Compound  Space group  Theory  Average distance from the Ba site to its 6 nearest neighbors [Å]
Ba2Si3O8  C2/m  HSE06  2.742